{"formula": "tetragonal Zr3CuSi3As3", "sg": "#129", "xc": "r2SCAN", "density [g/cm³]": 6.19, "energy above competing phases [meV/atom]": 40, "cohesive energy [eV/atom]": 5.13, "states at Fermi level [per eV per atom]": 0.19}
{"formula": "tetragonal ordered In0.5Ga0.5", "sg": "#123", "xc": "PBEsol", "density [g/cm³]": 7.05, "energy above competing phases [meV/atom]": 44, "states at Fermi level [per eV per atom]": 0.41}